First-principles data

At the r2SCAN on r2SCAN+rVV10 geometries level, the reaction Si-O + H2O → Si-OH + H-O of one molecule with one Si-O bond in organosilicate glass (SiCOH) with one methyl group to each Si (modelled as Si22C22O33H66) (at one 1.63 Å bond picked as typical, with the attacked Si bonded to 3 O and 1 C, and the leaving O to 2 Si at an angle of 148° to the bond) (remark: not checked against measurements; the glass is a bond-switching model) shows a pre-reactive complex energy relative to the separated reactants (free molecule and empty glass) of -0.13 eV. At the DD-RSH-CAM level, the Ga(Si) defect in zinc-blende Ge0.5Si0.5 (F-43m) (remark: may be too deep; this method missed its lab check) shows a (0/−1) defect level above the top of the valence band of 0.21 eV and a (0/−1) defect level below the bottom of the conduction band of 0.79 eV. At the PBEsol + a wind-force scattering model level, the Hf solute–vacancy exchange jump into a neighboring Al site of Al (aluminum) (Fm-3m) (migration path of 2.83 Å, initial-to-final site vector (0, 0.5, 0.5) in crystal coordinates) (remark: the same calculation in r2SCAN missed its lab check) shows a wind effective valence times resistivity, K, with the current parallel to the atomic jump (negative sign for a wind force along the electron flow) of -656 μΩ cm. At the HSE06 ΔSCF on r2SCAN geometries level, a Ga atom (neighbours O at 1.83, 1.84, 1.85 and 1.88 Å; nearest metal Ga at 3.06 Å; 2.33 Å from the defect) at interstitial H (charge +1; as a hydroxyl; nearest metals Ga at 2.3 Å, In at 2.8 Å, In at 2.9 Å, In at 3.2 Å and In at 3.3 Å) in amorphous InGaZnO4 of low density (5.53 g/cm³) (remark: not checked against measurements; a learned potential made the glass; without the cell's charged background, about 0.2 eV higher per unit of positive charge) shows a Ga 2p core-level binding energy shift relative to the Ga average in the defect-free film of 0.24 eV. At the r2SCAN with HSE06 band edges + a polaron self-interaction correction level, the Ba(Si) defect in alpha-silicon nitride (P31c) (6c Wyckoff site, 4 N neighbors at an average of 1.74 Å, chemical potentials referenced to the elemental phases (Δμi = 0)) (remark: not converged with the cell's size; not checked against measurements) shows a ΔHf (EF = E_VBM + Eg/2) of 5.35 eV and a favoured charge state with the Fermi energy at the middle of the band gap of -1 e. At the r²SCAN level, Ru (ruthenium metal) (P6_3/mmc) ([2-1-10] tensile test at a constant confining pressure of 8 GPa, other stresses relaxed, stress and strain measured from the hydrostatically compressed state) shows a tensile stress (true) at 1% extension of 5.28 GPa, a tensile stress (true) at 2.5% extension of 12.4 GPa, a tensile stress (true) at 5% extension of 22.2 GPa, a tensile stress (true) at 7.5% extension of 28.9 GPa, a tensile stress (true) at 10% extension of 32.9 GPa and a tensile stress (true) at 12.5% extension of 33.8 GPa. According to r2SCAN+rVV10, AlMe3 adsorbed on amorphous SiO2 with 4.1 Si-CH3 per nm² (molecularly adsorbed at 0.69 per nm²) (remark: one small patch, and a learned potential made the glass; at best metastable, as a reacted form is lower in r2SCAN+rVV10) has a shortest adsorbate–surface Al–O distance of 2.11 Å and a largest Δr(Al–C) upon adsorption of 0.026 Å. At the r2SCAN ΔSCF on r2SCAN+rVV10 geometries level, a surface Zr atom (bonded to 6 O, and to F of the adsorbate; 1.7 Å below the adsorbate-free surface's top heavy atom; one of 3 alike) beside reacted NF3 (split into NO (with O from the slab, with no bond to the surface) and 3 × F (on Zr)) on hydroxylated m-ZrO2(-111) slab with 4.5 bridge-bonded OH per nm² of surface (adsorbate coverage of 0.75 per nm²) (remark: its lab check passed, but had no case like this; its calibration, in a metal, may not carry over; other products may be lower; less sure for a transition metal in a compound) shows a Zr 3d5/2 binding energy (referenced to the vacuum level of the adsorbate-free surface, calibrated to one measured line) of 186.36 eV. According to ωB97M-V//ωB97X-D3(BJ), gaseous TiF(NH3) (name: amminefluorotitanium) has a Ti-centred 4s character of the orbital holding the additional electron in the structurally relaxed anion of 46 %, a H-centred 1s character of the orbital holding the additional electron in the structurally relaxed anion of 8 %, a Ti-centred 3d character of the orbital holding the additional electron in the structurally relaxed anion of 8 %, a N-centred 2s character of the orbital holding the additional electron in the structurally relaxed anion of 5 %, a share of the attached electron's orbital in the relaxed anion not accounted for by the isolated atoms' occupied shells of 33 % and a root-mean-square orbital radius r_rms of the excess electron (relaxed anion) of 3.4 Å. According to transition-state theory on ωB97M-V//r2SCAN+rVV10, the reaction Si-H* + Hf(MeCp)2Me2 → Si-Hf(MeCp)2Me* + CH4 (Hf(MeCp)2Me2 = dimethylbis(methylcyclopentadienyl)hafnium) on Si(100)-(2×1):H with one H per dimer atom (surface cell area 1.18 nm², p = 10 Pa) (remark: not checked against measurements) has a kB T² d ln k_des/dT for the gaseous product at 250 °C of 0.11 eV and a common logarithm of k_des in s⁻¹ for the volatile product at 250 °C of 11.4. According to r2SCAN+rVV10 on rescaled rev-vdW-DF2 geometries, a substitutional I impurity at a lattice site 4.4 Å beneath the (111) surface of Ir (remark: the same calculation in rev-vdW-DF2 missed its lab check on pure metals) has a substitution energy of I for Ir (I referenced to gas-phase HI minus ½ H2, Ir to solid Ir) of 4.78 eV. At the a collision-limit estimate on ωB97M-V//PBE0-D3(BJ) level, the gas-phase reaction Ru(EtCp)(dmpd) → Ru(dmpd) + EtCp (dmpd: 2,4-dimethylpentadienyl) (remark: not checked against measurements; unsure, as CCSD(T) disagrees) shows a log10 of the upper limit to the high-pressure-limit rate constant (s⁻¹) at 200 °C of -36.2, a log10 of the upper limit to the high-pressure-limit rate constant (s⁻¹) at 300 °C of -26.0 and a log10 of the upper limit to the high-pressure-limit rate constant (s⁻¹) at 400 °C of -18.9. According to ωB97X-D3(BJ), the saddle point for the gas-phase Ni(CH2CHCH2)2 + N2H4 → Ni(CH2CHCH2)(NH2NH) + CH3CHCH2 protonolysis reaction (along the singlet reaction coordinate) has an imag. freq. (abs. value) of 1210 1/cm and a sum of Hirshfeld atomic charges Σq over the fragment from reactant 1 of 0.00 e. At the ωB97X-D3(BJ) level, the gas-phase reaction Ru(C2H5)Cp(CO) + Si(OH)(OSiH3)3 → RuH(OSi(OSiH3)3)(C2H5)Cp(CO) (second reactant: a molecular model of a lone silanol; surface modeled: silica) (remark: a species has a lower, rearranged form) shows a reaction entropy ΔSr (298 K, 1 bar) of -228.1 J/(mol K) and a reaction zero-point energy change ΔE_ZPE of 6.8 kJ mol⁻¹. At the LAK with a full core hole on r2SCAN geometries level, an O atom (neighbours In at 2.13 Å (which has 5 O), In at 2.15 Å (6 O), In at 2.23 Å (6 O), In at 2.35 Å (6 O)) in amorphous form of In2O3 (defect-free, melt-quenched sample 1, broadened by 1 eV, energy scale aligned to the experimental peak of ZnO) (remark: such values missed their lab check; a learned potential made the glass) shows an onset energy of the oxygen K-edge NEXAFS spectrum at the 0.25 Mb level of 531.55 eV, a centre of gravity of the oxygen K-edge X-ray absorption spectrum over 528–548 eV of 538.02 eV, an energy of the 1st of 2 peaks in the oxygen K-edge X-ray absorption spectrum of 533.5 eV and an O K-edge NEXAFS peak energy (2nd peak out of 2) of 536.5 eV. According to transition-state theory on optB88-vdW//r2SCAN+rVV10, the reaction MoOCl4 → MoOCl3* + Cl* at a full inhibitor layer of acetylacetone (enol) (bound by Hacac → C5H7O2* + ½ H2; 3.3 per nm²) on clean Mo(110) (surface cell area 1.54 nm², p = 10 Pa) (remark: not checked against measurements; an unconfirmed saddle; each molecule is taken to wait as the bound ion; the adsorbed precursor is ionized, so this holds only at about one per cell; with estimated vibrations) has an Arrhenius activation energy of the surface reaction starting from the adsorbed state at 400 °C of 1.09 eV, a log10 k_fwd (k_fwd in s⁻¹, adsorbed reactant) at 400 °C of 4.0 and a log10 of the one-way (forward) rate per site in s⁻¹ at 400 °C, with no reverse reaction of 3.7. According to ωB97X-D3(BJ), the gas-phase reaction HfCl4 + Si(OCH3)(OSiH3)3 → Hf(OSi(OSiH3)3)Cl3 + CH3Cl (second reactant: a molecular model of a methoxy group; surface modeled: silica) has a Hf–Cl interatomic distance for the bond that reacts in the first reactant of 2.31 Å, a Mayer bond order in reactant 1 of the Hf–Cl bond involved in the reaction of 1.17, a Hirshfeld charge of Hf in the first reactant of 0.66 e, a length of the reacting C–O bond in the second reactant of 1.42 Å, a Mayer bond order in reactant 2 of the C–O bond involved in the reaction of 0.87 and a carbon partial charge in reactant 2 (Hirshfeld scheme) of -0.02 e. According to HSE, V_O–F complex near the a-HfO2/a-In3GaZn2O8 interface (at a depth of 6.4 Å in amorphous In3GaZn2O8 from interface 1) (remark: one site in one model; not checked against measurements) has a detachment energy of fluorine as a free atom, with the charge state staying at +1 of 5.78 eV. According to RPBE//rev-vdW-DF2, the reaction of adsorbed hfac with adsorbed H2O to give adsorbed Hhfac and adsorbed OH on Rh(211) (Hhfac: hexafluoroacetylacetone (enol), hfac: hexafluoroacetylacetonate) (remark: not checked against measurements) has a reaction energy at infinite separation of the adsorbed species of -0.62 eV. At the scalar-relativistic MP2 level, a pair of neutral Br and Pb atoms in vacuum (lowest-energy electronic solution found, head-on encounter, energy as ECM) (remark: not checked against measurements; lacks spin-orbit coupling, which matters here) shows a closest-approach distance at 1 eV of 1.985 Å, a closest-approach distance at 3 eV of 1.905 Å, a closest-approach distance at 10 eV of 1.734 Å, a closest-approach distance at 30 eV of 1.505 Å and a closest-approach distance at 100 eV of 1.216 Å. According to r2SCAN+rVV10//rev-vdW-DF2, the surface reaction MoO(OH)Br2_ads → MoOBr2_ads + OH_ads on tetragonal MoSi2(112), Si termination (remark: this method puts whole depositions too far uphill; the surface itself rearranges) has a reaction energy at infinite separation of the adsorbed species of -0.79 eV. At the scalar-relativistic PBE0 level, a pair of neutral Si and Cd atoms in vacuum (lowest electronic state found, relative to the separated-atom limit) (remark: not checked against measurements) shows an interaction energy at a separation of 1.8 Å of 3.265 eV, an interaction energy at a separation of 2 Å of 0.755 eV, an interaction energy at a separation of 2.2 Å of -0.360 eV and an interaction energy at a separation of 2.4 Å of -0.768 eV. According to r2SCAN-D4//ωB97X-D3(BJ), the gas-phase dissociative electron attachment e⁻ + Ru(CO)(PF3) → Ru(CO) + PF3⁻ (remark: not checked against measurements; a ground state's spin is unsure) has a reaction threshold energy from thermochemistry at 0 K of 2.01 eV. At the optB88-vdW//rev-vdW-DF2 level, CH3CNHCH2(ads) → CH3CNCH2(ads) + H(ads) on Ni-terminated δ-Ni2Si(100) (axes b < a < c) (remark: not checked against measurements) shows a reaction energy at infinite separation of the adsorbed species of 0.34 eV. According to DD-r2SCAN, the C(i) defect in m-hafnia (spin-polarized, total moment 1 μB at charge state +3 and 0 μB at charge state +2, not the lowest-energy structure but a metastable one at charge state +3) (remark: one charge is never the lowest (negative U); the host also self-traps holes; such values missed their lab check) has a vertical valence-band-to-defect transition energy, initial charge +3 of 3.02 eV. At the HSE level, a nearest-neighbor Vac(Zn)–Li(Zn) pair in wurtzite zinc(II) oxide (P6_3mc) (charge -2, spin 1/2, about C1 symmetry, nucleus: Zn with 4 O at 1.93 to 1.98 Å, 1.97 Å from the atom with the most spin) (remark: the isotropic part lacks core polarization) shows a ⁶⁷Zn A-tensor principal value closest to zero of -16.1 MHz, a zinc-67 hyperfine interaction along the principal axis of intermediate coupling strength of -21.2 MHz and a largest-magnitude principal value of the ⁶⁷Zn hyperfine tensor of -23.5 MHz. According to r2SCAN+rVV10 on rescaled rev-vdW-DF2 geometries, the Si-terminated NiSi2(111) surface with one Si atom at 4.6 Å depth replaced by Ge (remark: the same calculation in rev-vdW-DF2 missed its lab check on pure metals) has a formation energy of substitutional Ge on the Si site (referenced to the elemental solids) of 0.53 eV. At the binary-encounter-Bethe (BEB) theory on Hartree-Fock orbitals with an ωB97M-V threshold level, gaseous ReF5 (name: rhenium pentafluoride) (remark: not checked against measurements; Hartree-Fock's electronic state may differ from DFT's) shows a total electron ionization cross section at 100 eV of 8.19 Å², a total electron ionization cross section at 200 eV of 7.79 Å², a total electron ionization cross section at 500 eV of 5.29 Å² and a total electron ionization cross section at 1000 eV of 3.41 Å². According to HSE06 + Boltzmann transport with a constant mean free path, the Sr-Au compound Sr3Au2 (R-3) (r2SCAN-optimized geometry) (remark: the same calculation in r2SCAN missed its lab check; the mean Hall coefficient's sign depends on the scattering that is assumed) has an ordinary Hall coefficient for B ∥ a and ωcτ ≪ 1 at 295 K (RH < 0 for electrons) of 3.26 ×10⁻¹⁰ m³/C, a RH (ordinary, B → 0, B ∥ c, T = 295 K, negative if electron-like) of 7.43 ×10⁻¹⁰ m³/C and a direction-averaged ordinary low-field Hall coefficient RH at 295 K (negative for electrons) of 4.65 ×10⁻¹⁰ m³/C. At the r2SCAN-D4//ωB97X-D3(BJ) level, the gas-phase ion-pair formation e⁻ + GeFCl → GeCl⁺ + F⁻ + e⁻ (remark: not checked against measurements) shows a reaction threshold energy from thermochemistry at 0 K of 9.64 eV. At the RPBE level, B2 RuGa (Pm-3m) (remark: not checked against measurements) shows a combined area of the spin-up and spin-down Fermi surfaces of 51.8 Å⁻², a mean Fermi velocity vF of 6.25 ×10⁵ m/s and an electronic density of states at the Fermi energy, N(EF) of 0.997 states/(eV atom). At the scalar-relativistic CCSD(T) level, a pair of neutral Al and Ca atoms in vacuum (lowest electronic state found, relative to the separated-atom limit) (remark: not checked against measurements; less sure, as one determinant describes the pair poorly) shows an interaction energy at a separation of 0.35 Å of 1655.7 eV.